DFT results

Cu₂BeGeS₄(001) surface [I4̄2m] by r²SCAN => ionization potential 4.70 eV